Computed values

Al$_4$Sr (I4/mmm), dilute Si solute | r²SCAN (remark: it replaces Al; with a chemical potential of -0.2 eV for the replaced atom) | enthalpy of solution from the pure element -0.16 eV
Y3Ag2Al7 (R-3m), dilute In solute | r²SCAN (remark: it replaces Al; with a chemical potential of -0.44 eV for the replaced atom) | enthalpy of solution from the pure element -0.08 eV